{"compound": "Cu₂Se₃Si", "space_group": "Imm2, no. 44", "system": "(010) face, d_slab = 11.5 Å", "method": "HISS", "electron affinity (EA) [eV]": 4.34}
{"compound": "AsI₆Li₂Tl", "system": "(11-20) film, approximately 11 Å thick, indexed in the unit cell of the ordered structure", "method": "TM", "electron affinity (EA) [eV]": 4.32}
{"compound": "YGaF₆ (yttrium gallium fluoride)", "space_group": "Fm3̄m, no. 225", "system": "(001) face, d_slab = 8.1 Å", "method": "r2SCAN", "electron affinity (EA) [eV]": 3.19}
{"compound": "HfSSe₃Ti", "system": "sheet", "method": "r2SCAN", "electron affinity (EA) [eV]": 5.48}
{"compound": "Ag₂Cu₂O₆Te", "space_group": "C2/m, no. 12", "system": "(010) face, d_slab = 8.8 Å", "method": "r2SCAN", "remark": "not the ground state", "electron affinity (EA) [eV]": 4.87}
{"compound": "AcLaS4", "space_group": "Cm", "system": "(010) surface, 12.9 Å film", "method": "PBEsol", "electron affinity (EA) [eV]": 2.87}
{"compound": "MgV₂Cl₆ (magnesium vanadium chloride)", "space_group": "C2/m, no. 12", "system": "sheet, layer count 1", "method": "HSE06+D3(BJ)", "remark": "not the ground state", "electron affinity (EA) [eV]": 2.22}
{"compound": "FH₄Na₅", "space_group": "C2/m, no. 12", "system": "(100) face, d_slab = 9.7 Å", "method": "HISS", "electron affinity (EA) [eV]": 1.70}
{"compound": "Fr2TeS2", "space_group": "Cmc21", "system": "(110) surface, 19.2 Å film", "method": "HSE06", "electron affinity (EA) [eV]": 1.68}
{"compound": "RbKSc2As2O", "space_group": "I4mm", "system": "(100) surface, 8.7 Å film", "method": "r2SCAN", "electron affinity (EA) [eV]": 1.58}
{"compound": "Be₂SSe₄Zn₃", "space_group": "Cm, no. 8", "system": "(010) face, d_slab = 7.6 Å", "method": "HSE06", "electron affinity (EA) [eV]": 2.89}
{"compound": "ScVO₄ (scandium vanadate)", "space_group": "P2/c, no. 13", "system": "(010) face, d_slab = 10.4 Å", "method": "r2SCAN", "electron affinity (EA) [eV]": 5.32}
{"compound": "Ge₂K₂O₇Pb₂", "space_group": "P3̄, no. 147", "system": "(101̄0) face, d_slab = 15.0 Å", "method": "LDA", "electron affinity (EA) [eV]": 2.53}
{"compound": "MgCdTe2", "space_group": "Pmc21", "system": "(110) surface, 7.9 Å film", "method": "PBEsol", "electron affinity (EA) [eV]": 3.69}
{"compound": "GaAl2N3", "space_group": "I-4m2", "system": "(100) surface, 7.8 Å film", "method": "TM", "electron affinity (EA) [eV]": 3.44}
{"compound": "BBrMg₂N₂", "system": "(010) film, ca. 10 Å thick", "method": "optB86b-vdW", "electron affinity (EA) [eV]": 3.11}